| crystal | symmetry | system | method | surface formation energy [J/m2] |
|---|---|---|---|---|
| Ga3AlP4 | P-43m | (110) surface | r²SCAN+rVV10 | 1.1 |
| Y4Co3Ga16 | P4/mmm | (103) surface, no spin | r2SCAN | 1.3 |
| Zr6Rh7Al16 | Fm-3m | (111) surface | r2SCAN | 1.9 |
| Hf3CuO (130) | Cmcm | - | r2SCAN | 1.8 |